With LDA, we obtain for the (100) surface of MgZn2WN4 (I-42m) (11.7 Å film) a calculated minimum direct band gap of 0.293 eV.

With SevenNet-0+D3(BJ) (machine-learned potential), we obtain for a neutral O vacancy in a sheet of CaO₄Cl₂ (vs. pure elements, 28 atoms/cell) a defect formation enthalpy ΔHf of 0.49 eV.

Calculations on Ni substituting for Ag (site 2 of 2) in Ba2Ag2Se3 (P-1) (1 in 8) with HSE12 yield a calculated widest DOS gap near the Fermi level EF of 2.189 eV, a calculated HOMO-LUMO gap of 2.189 eV, a total spin magnetic moment of the cell of 1 μB and a largest on-site spin moment of 0.993 μB.

With PET-OMat-S (machine-learned potential), we obtain for a neutral Cs vacancy (18-fold site) in orthorhombic CsCuBr₃ (cesium copper tribromide) (No. 20) (vs. pure elements, 40 atoms/cell) a defect formation enthalpy ΔHf of 4.05 eV.

Calculations on the orthorhombic Sr₃SiCl₂(1 0 0) surface (No. 71) (12.2 Å slab) with PBEsol yield a valence band maximum below the vacuum level of 2.34 eV.

Calculations on Bi replacing Mo in A15 trimolybdenum silicide (No. 223) (1 out of 24) with r2SCAN+SOC yield an average DOS within approximately ±0.4 eV of the Fermi level of 0.503 states/eV per atom.

Calculations on the monoclinic Cu₂CdSiSe₃Te(0 1 0) surface (No. 8) (12.3 Å slab) with HSE06 yield a ⟨dNN⟩ of 2.379 Å, a distance between the top and bottom atomic planes of the slab of 12.24 Å and a closest atom–atom distance of 2.213 Å.

Calculations on the cubic IrRhZnGa(1 1 0) surface (No. 216) (6.3 Å slab) with HSE12 yield a calculated energy band gap of 0.00 eV.

With HSE06, we obtain for a neutral Sr vacancy (site 2 of 2) in orthorhombic Sr₄HfCoO₈ (No. 65) (cell size N_atoms = 28) a calculated HOMO-LUMO gap of 1.571 eV, a total spin magnetic moment of the cell of 4 μB and a largest on-site spin moment of 1.682 μB.

With r2SCAN, we obtain for the (1 0 0) facet of monoclinic CoPS (cobalt phosphosulfide) (No. 14) (10.7 Å slab) a calculated minimum direct band gap of 0.779 eV.

With PBEsol+D3, we obtain for K3Au3As2 (R-3m) a direction-averaged hole mass mh (harmonic mean) of 0.238 m0.

With WC, we obtain for orthorhombic PbCd₃Se₂Te₂ (No. 25) (remark: doubtful) a direction-averaged hole mass mh (harmonic mean) of 1.218 m0.

With HSE06, we obtain for trigonal NaAgMnTe₂ (No. 156) (remark: not the ground state) a calculated widest DOS gap near the Fermi level EF of 1.454 eV, a calculated HOMO-LUMO gap of 1.454 eV and a largest on-site spin moment of 4.646 μB.

With AM05, we obtain for neutral He in an interstitial position in hexagonal SrCuP (No. 187) (cell size N_atoms = 24) an average DOS within approximately ±0.4 eV of the Fermi level of 0.221 states/eV per atom.

Calculations on Pb replacing Sn in orthorhombic Cu₂CdSnS₂Se₂ (No. 42) (1 out of 4) with r2SCAN yield a substitutional energy of 0.66 eV.

Calculations on monoclinic Zr₄Ta₂Si₃C₂ (No. 5) with SCAN yield an average DOS within approximately ±0.4 eV of the Fermi level of 0.386 states/eV per atom.